Simulation summary

formula, symmetry, method, mh* (harmonic average over directions) [mₑ]
Tl2MgSiTe4, "I-42m, #121", AM05, 0.438